Task: estimate the r²SCAN result for grain-boundary diffusion of Ta along the (10-13)[1-210] symmetric tilt boundary of hcp Ru (remark: this method missed its lab check).
Answer: energy of the substitutional Ta above the most stable state of Ta there 0.00 eV and energy of the pair of substitutional Ta and a vacancy on Ru sites above the most stable state of Ta there 1.99 eV